DFT results

Crystal & Space group & Functional & Remark & Result \\
\hline
CdPbSe2 & P4/mmm & vdW-DF2 & - & second-order elastic constant C13 21.08 GPa; second-order elastic constant C33 93.06 GPa; second-order elastic constant C44 16.47 GPa; νH 0.285; longitudinal wave velocity of the polycrystalline aggregate 3.388 km/s; vt (polycrystal) 1.859 km/s \\
stannite Ag2ZnSiSe4 & - & HSE06 & - & computed VBM–CBM gap 1.39 eV \\
Ba3Fe2PbO9 & P-3m1, No. 164 & r2SCAN+rVV10 & not the ground state & enthalpy of formation -2.17 eV/atom \\
Ga4TeS3H4 & P1, No. 1 & HSE06+D3(BJ) & - & enthalpy of formation -0.44 eV/atom \\